| Crystal | Case | Functional | Remark | Smallest bonded Zr–O distance [Å] | Maximum Zr–O bond length [Å] | Zr(surface)-Cl(adsorbate) bond distance [Å] |
|---|---|---|---|---|---|---|
| bare monoclinic ZrO2(-111) | surface Zr atom (bonded to 6 O, and to Cl of the adsorbate; 1.4 Å below the adsorbate-free surface's top heavy atom; one of 2 alike) beside reacted AlCl3 (split into AlCl2 (on O and Zr) and Cl (on Zr)), coverage 0.75 per nm² | r²SCAN+rVV10 | other products may be lower | 2.09 | 2.20 | 2.72 |